Calculated properties

Task: estimate the LAK on r2SCAN geometries result for an In atom (bonded to 5 O; 2.45 Å from the defect) at an O vacancy holding two H (charge +2; as one H on metal and a hydroxyl; the missing O was bonded to 1 In, 1 Ga and 1 Zn; nearest metals Zn at 1.9 Å, In at 2.1 Å, Ga at 2.7 Å, Zn at 3.4 Å and Zn at 3.4 Å) in amorphous InGaZnO4 of low density (5.53 g/cm³) (remark: such values missed their lab check, which had only other elements; a learned potential made the glass).
Answer: ¹¹⁵In quadrupolar coupling constant C_Q 184 MHz